Formula & Symmetry & Case & Theory & Remark & Result \\
\hline
Bi3ScS6 & P21/m & - & r²SCAN + spin-orbit coupling & The undoped crystal's own electrons and holes change the coefficient by 10 μV/K or more up to 10¹⁹ per cm³ at 900 K, and the second set's often at heavier doping and lower temperature too. Those values hang on the gap, and on giving electrons and holes the same relaxation time. r2SCAN usually makes a gap too narrow. HSE06 gives these bands a gap of 1.07 eV & intrinsic σ/τ at 600 K 0.0025 ×10¹⁸ per Ω m s; intrinsic σ/τ at 900 K 0.049 ×10¹⁸ per Ω m s \\
AgCdGaTe$_{3}$ & Cm & - & r²SCAN + spin-orbit coupling & The undoped crystal's own electrons and holes change the coefficient by 10 μV/K or more up to 10¹⁹ per cm³ at 600 K and up to 10¹⁹ at 900 K, and the second set's often at heavier doping and lower temperature too. Those values, of which some even have their sign reversed, hang on the gap, and on giving electrons and holes the same relaxation time. r2SCAN usually makes a gap too narrow. HSE06 gives these bands a gap of 0.61 eV & intrinsic σ/τ at 300 K 0.010 ×10¹⁸ per Ω m s; intrinsic σ/τ at 600 K 0.27 ×10¹⁸ per Ω m s; intrinsic σ/τ at 900 K 1.0 ×10¹⁸ per Ω m s \\
SrZr(BO$_{3}$)$_{2}$ & R$\bar{3}$ & - & r2SCAN & - & energy above the convex hull 0.0 meV per atom; E$_{coh}$ 6.86 eV atom⁻¹; D$_{calc}$ 4.02 g/cm3 \\
BaCa$_{2}$Sb$_{2}$ & P$\bar{3}$m1 & - & r²SCAN+rVV10 & - & highest lattice vibrational frequency 214 cm⁻¹; highest zone-centre LO frequency 206 cm⁻¹; phonon band centre 118 cm⁻¹; T$_{D}$ derived from the average phonon frequency 226 K; largest phonon DOS gap 18 cm⁻¹; zero-point energy 21.9 meV per atom \\
TeO$_{3}$ & R$\bar{3}$c & at 300 K & r2SCAN & - & frequency below which phonons contribute 50% of κ$_{L}$ 107 cm⁻¹; frequency below which phonons contribute 90% of κ$_{L}$ 179 cm⁻¹ \\
YB$_{2}$C$_{2}$ & P4/mbm & - & r²SCAN + spin-orbit coupling & The undoped crystal's own electrons and holes change the coefficient by 10 μV/K or more up to 10²¹ per cm³ at 300 K, up to 10²¹ at 600 K and up to 10²¹ at 900 K, and the second set's often at heavier doping and lower temperature too. Those values, of which some even have their sign reversed, hang on the overlap, and on giving electrons and holes the same relaxation time. r2SCAN can close a real gap. HSE06 gives these bands no gap & intrinsic σ/τ at 300 K 560 ×10¹⁸ per Ω m s; intrinsic σ/τ at 600 K 550 ×10¹⁸ per Ω m s; intrinsic σ/τ at 900 K 550 ×10¹⁸ per Ω m s \\
Zr2NiAs2 & P63/mmc & - & r2SCAN & - & resistivity ρ$_{a}$ at T = 300 K 40 μΩ cm; ρ$_{c}$(300 K) 44 μΩ cm \\
HfTiSnO$_{6}$ & P4$_{2}$nm & - & r2SCAN & - & F$_{vib}$(50 K) 69 meV per atom; F$_{vib}$(100 K) 67 meV per atom; F$_{vib}$(200 K) 59 meV per atom; F$_{vib}$(298 K) 44 meV per atom; F$_{vib}$(600 K) -38 meV per atom; F$_{vib}$(1000 K) -203 meV per atom \\